At the rev-vdW-DF2 level, BiSb₂Te₄ in R3̄m, no. 166 shows a crystal density of 6.93 g/cc, an energy relative to the most stable decomposition products of 54 meV per atom and a density of states at the Fermi level of 0.49 per eV per atom.
At the HSE06 with spin-orbit coupling level, PbTeSe₃ in Pnma, no. 62 shows a difference between the direct and fundamental band gaps (HSE06+SOC) of 0.24 eV and a HSE06 band gap reduction due to spin-orbit coupling of 0.10 eV.
According to RPBE, a (110) slab of ordered W₀.₅Mo₀.₅Si₂ in P4/mmm, no. 123 has an adsorption energy of atomic hydrogen at the GGA-RPBE level of -0.30 eV, an adsorption energy of atomic nitrogen at the GGA-RPBE level of -0.98 eV and a difference in energy of adsorption (H minus N) at the GGA-RPBE level of 0.681 eV.
According to HSE06, zirconium pyrophosphate in Pnnm, no. 58 has a net magnetic moment μ of 0.00 μ_B/atom.
According to r2SCAN+rVV10, Cu₂MgSiTe₃Se in Cm, no. 8 has a G of 23 GPa and a Young's modulus E of 61 GPa.
At the PBEsol level, UIrGa₅ in P4/mmm, no. 123 shows a maximum local moment m_max of 1.63 μB, a magnetization of 0.00 T, a magnitude of the spin polarisation of the Fermi-level density of states of 0.00 % and a min(E_non-FM) − E_FM of -75 meV per magnetic atom.
At the r²SCAN level, antifluorite magnesium plumbide shows a ΔE_f of -0.17 eV atom⁻¹. In experiments on it, the formation enthalpy is -52.72 kJ/mol, or -0.1821 eV/atom (antifluorite, 300 K).
According to r²SCAN, ZrNbCo₄ in F4̄3m, no. 216 has a maximum local moment m_max of 1.50 μB, a magnetization of 0.77 T, a magnitude of the spin polarisation of the Fermi-level density of states of 40 % and a min(E_non-FM) − E_FM of 24 meV per magnetic atom.